{"compound": "Mo₃GaC₂ (molybdenum gallium carbide)", "space_group": "Pmm2", "method": "DFT-r2SCAN", "formation energy [eV atom⁻¹]": 0.0}
{"compound": "ZrWSe4", "space_group": "Pmmn", "method": "r²SCAN+rVV10", "formation energy [eV atom⁻¹]": -0.9}
{"compound": "NiCr₂GeO₆", "space_group": "R3", "method": "r²SCAN+U", "formation energy [eV atom⁻¹]": -2.0}
{"compound": "Rh2Se3", "space_group": "Pbcn", "system": "no spin", "method": "r²SCAN+rVV10", "formation energy [eV atom⁻¹]": -0.5}
{"compound": "CaCoCrWSe6", "space_group": "P1", "method": "DFT-r2SCAN", "formation energy [eV atom⁻¹]": -0.8}
{"compound": "Ca₂NiMoO₆ (calcium nickel molybdenum oxide)", "space_group": "P1̄", "method": "r²SCAN+U", "formation energy [eV atom⁻¹]": -2.4}
{"compound": "FeBSe₃", "space_group": "P3̄m1", "method": "r²SCAN+rVV10", "formation energy [eV atom⁻¹]": -0.1}
{"compound": "LaSc₃O₆ (lanthanum scandium oxide)", "space_group": "Ia3̄", "method": "DFT-r2SCAN", "formation energy [eV atom⁻¹]": -3.7}
{"compound": "intermetallic V₂MoIn", "space_group": "Fm3̄m", "method": "DFT-r2SCAN", "formation energy [eV atom⁻¹]": 0.1}
{"compound": "monoclinic tungsten dioxide", "space_group": "P2₁/c", "method": "r²SCAN+U", "formation energy [eV atom⁻¹]": -2.0, "experiment": "formation enthalpy = -570.66 kJ/mol (298 K)"}
{"compound": "Ta₂Mo₂C₃ (tantalum molybdenum carbide)", "space_group": "R3̄m", "method": "DFT-r2SCAN", "formation energy [eV atom⁻¹]": -0.4}
{"compound": "CuCoB2O5", "space_group": "P-1", "method": "r²SCAN+U", "formation energy [eV atom⁻¹]": -1.9}
{"compound": "Cu₄(SO₄)Se", "space_group": "P2₁/m", "method": "r²SCAN+rVV10", "formation energy [eV atom⁻¹]": -0.8}
{"compound": "intermetallic MgAg₂", "space_group": "Cmcm", "system": "spin-paired calculation", "method": "DFT-r2SCAN", "formation energy [eV atom⁻¹]": -0.1}
{"compound": "CuFeRh₂O₅ (copper iron rhodium oxide)", "space_group": "P6̄m2", "method": "DFT-HSE06", "formation energy [eV atom⁻¹]": -1.1}
{"compound": "intermetallic Zr₂Mn₅Sn₃", "space_group": "Pmm2", "method": "DFT-r2SCAN", "formation energy [eV atom⁻¹]": 0.0}
{"compound": "lithium orthoniobate", "space_group": "P4₁22", "method": "DFT-r2SCAN", "formation energy [eV atom⁻¹]": -2.6}
{"compound": "CuAuSe (copper gold selenide)", "space_group": "Pnma", "method": "r²SCAN+rVV10", "formation energy [eV atom⁻¹]": -0.1}
{"compound": "intermetallic Y₃FeNi", "space_group": "C2/m", "method": "DFT-r2SCAN", "formation energy [eV atom⁻¹]": -0.1}
{"compound": "CuCrF₈ (copper chromium fluoride)", "space_group": "Cmcm", "method": "r²SCAN+U+rVV10", "formation energy [eV atom⁻¹]": -2.0}
{"compound": "Mg2Sc2O5", "space_group": "P2/m", "method": "DFT-r2SCAN", "formation energy [eV atom⁻¹]": -3.4}
{"compound": "BiCu₂O₂(PO₄)", "space_group": "Pnma", "method": "r²SCAN+rVV10", "formation energy [eV atom⁻¹]": -1.6}
{"compound": "Fe2SBr2", "space_group": "P-1", "method": "r²SCAN+rVV10", "formation energy [eV atom⁻¹]": -0.6}
{"compound": "LiBe4H3(BH4)6", "space_group": "P42", "method": "DFT-r2SCAN", "formation energy [eV atom⁻¹]": -0.1}
{"compound": "Sn2Nb2O5", "space_group": "P21/c", "method": "r²SCAN+rVV10", "formation energy [eV atom⁻¹]": -2.2}
{"compound": "FeAlO₃ (iron aluminum oxide)", "space_group": "C2/m", "method": "r²SCAN+U", "formation energy [eV atom⁻¹]": -2.5}
{"compound": "cubic perovskite SrTcO₃", "method": "DFT-r2SCAN", "formation energy [eV atom⁻¹]": -2.4}
{"compound": "Ba₂SnMo₂N₄ (barium tin molybdenum nitride)", "space_group": "Cmcm", "method": "DFT-r2SCAN", "formation energy [eV atom⁻¹]": -0.7}
{"compound": "Cu₃O₄ (copper oxide)", "space_group": "Fm3̄m", "method": "DFT-r2SCAN", "formation energy [eV atom⁻¹]": -0.5}
{"compound": "Na2MnN2", "space_group": "Ibam", "method": "DFT-r2SCAN", "formation energy [eV atom⁻¹]": -0.4}
{"compound": "RaBiO₃ (radium bismuth oxide)", "space_group": "R3̄", "method": "LAK", "formation energy [eV atom⁻¹]": -1.9}
{"compound": "VCrGe2", "space_group": "P4mm", "method": "DFT-r2SCAN", "formation energy [eV atom⁻¹]": 0.0}